{"compound": "orthorhombic BaSr3B8S16", "space_group": "P222", "method": "r²SCAN", "formation energy [eV/atom]": -1.10}
{"compound": "tetragonal ScTiPd2Sn2", "space_group": "P-4m2", "system": "(101) slab", "method": "LDA", "surface energy [J/m2]": 1.55}
{"compound": "tetragonal PrNi9In2", "space_group": "P4/mbm", "method": "r²SCAN", "bulk modulus [GPa]": 151}
{"compound": "triclinic Al3CrVSiO12", "space_group": "P-1", "method": "r²SCAN", "bulk modulus [GPa]": 114}